{"formula": "SrAl2Te4 (100)", "sg": "I422", "case": "4.1 Å thick film", "xc": "HSE06", "ionization energy [eV]": 5.91}
{"formula": "Nb2Sn3S6Se4", "sg": "Cm", "case": "2D sheet, 2 ML", "xc": "HSE06+D3(BJ)", "remark": "doubtful", "ionization energy [eV]": 5.76}
{"formula": "Sc2SbBi (100)", "sg": "Pbcm", "case": "8.3 Å thick film", "xc": "HSE06", "ionization energy [eV]": 4.44}
{"formula": "ordered MoS1.5Te0.5", "sg": "P2/m", "case": "2D sheet, 3 ML", "xc": "r2SCAN+D3(BJ)+SOC", "remark": "doubtful", "ionization energy [eV]": 5.60}
{"formula": "Y2ScN3 (11-20)", "sg": "P-3m1", "case": "6.7 Å thick film", "xc": "r2SCAN", "ionization energy [eV]": 3.08}
{"formula": "Cu2ZrS3 (110)", "sg": "C2/m", "case": "10.9 Å thick film", "xc": "r2SCAN+D3(BJ)-ATM", "ionization energy [eV]": 5.54}
{"formula": "RaAg2SnSe4 (100)", "sg": "I222", "case": "10.5 Å thick film", "xc": "HSE06", "remark": "doubtful: the cells may differ in a second way, such as a distortion that only some of them made, so their differences needn't come from the stated change", "ionization energy [eV]": 5.73}
{"formula": "Cu2GeS3 (010)", "sg": "Imm2", "case": "5.5 Å thick film", "xc": "r2SCAN", "ionization energy [eV]": 4.96}
{"formula": "CsAuClF2 (100)", "sg": "C2/m", "case": "9.4 Å thick film", "xc": "HSE06", "ionization energy [eV]": 6.65}
{"formula": "Ga3AlN2As2 (010)", "sg": "Cm", "case": "7.1 Å thick film", "xc": "r2SCAN+SOC", "ionization energy [eV]": 5.13}
{"formula": "SnSi4C2Ge3 (100)", "sg": "Imm2", "case": "7.0 Å thick film", "xc": "PBEsol", "ionization energy [eV]": 4.70}
{"formula": "La2Ti2O7", "case": "(110) surface slab, with a thickness of about 12 Å, orientation given in the ordered crystal's own axes", "xc": "LDA+SOC", "ionization energy [eV]": 6.32}
{"formula": "CsHg2GaSe4 (100)", "sg": "I222", "case": "13.3 Å thick film", "xc": "HSE06", "ionization energy [eV]": 5.92}
{"formula": "ReTe2", "sg": "P-1", "case": "sheet, 1 layer", "xc": "r2SCAN+rVV10+SOC", "ionization energy [eV]": 4.73}
{"formula": "AsS2", "case": "point defect V_S^0 (next to 1 S) in a sheet, 30-atom supercell", "xc": "HSE06", "ionization energy [eV]": 5.97}
{"formula": "InAlS3", "sg": "C2/m", "case": "2D sheet, 1L", "xc": "LDA", "ionization energy [eV]": 6.84}
{"formula": "ordered Cs0.6Rb0.4I (100)", "sg": "C2/m", "case": "15.3 Å thick film", "xc": "LDA", "ionization energy [eV]": 4.96}
{"formula": "GeSb2Te4", "sg": "Pbam", "case": "2D sheet, 1L", "xc": "HSE06", "ionization energy [eV]": 4.41}
{"formula": "NiPbF6", "sg": "R-3", "case": "(10-10) surface, 4.5 Å film", "xc": "HSE06", "ionization energy [eV]": 9.79}
{"formula": "Sb4S2SeTe3", "sg": "Cm", "case": "sheet, 1 layer", "xc": "GAM", "remark": "doubtful", "ionization energy [eV]": 5.88}
{"formula": "In2Po5", "sg": "C2/m", "case": "sheet, 2 layers", "xc": "HSE12", "ionization energy [eV]": 5.08}
{"formula": "Li2HCl", "sg": "R-3m", "case": "(11-20) surface, 5.0 Å film", "xc": "r2SCAN", "ionization energy [eV]": 5.34}
{"formula": "GeTe", "sg": "P4/m", "case": "(100) surface, 11.1 Å film", "xc": "PBEsol", "ionization energy [eV]": 4.52}
{"formula": "RbAg3Se2", "sg": "C2/m", "case": "(100) surface, 15.0 Å film", "xc": "SCAN+rVV10", "ionization energy [eV]": 4.07}
{"formula": "InScO3 (11-20)", "sg": "R3m", "case": "3.4 Å thick film", "xc": "LDA", "ionization energy [eV]": 5.85}
{"formula": "antifluorite Mg2Ge (110)", "sg": "Fm-3m", "case": "13.5 Å thick film", "xc": "r2SCAN", "ionization energy [eV]": 3.98}
{"formula": "CuBiO3", "case": "(001) surface slab, thickness ≈ 13 Å, indices referred to the ordered cell, Sb substituted for the outermost Bi", "xc": "HSEsol+SOC", "ionization energy [eV]": 6.94}
{"formula": "GaTe", "sg": "R-3m", "case": "2D sheet, 3 ML", "experiment": "GaTe (C2/m): ionisation energy 4.95 eV", "xc": "GAM", "ionization energy [eV]": 4.65}
{"formula": "SrSeO3 (100)", "sg": "P21/m", "case": "16.9 Å thick film", "xc": "r2SCAN+D3(BJ)", "ionization energy [eV]": 5.32}
{"formula": "HPbOI", "sg": "C2/m", "case": "2D sheet, 1L", "xc": "HSE06", "ionization energy [eV]": 6.19}
{"formula": "Sb3AsSe6", "sg": "P21/m", "case": "2D sheet, 1L", "xc": "rVV10", "ionization energy [eV]": 5.14}
{"formula": "Ag2AuVS4 (100)", "sg": "I-42m", "case": "8.3 Å thick film", "xc": "HSE06", "ionization energy [eV]": 6.16}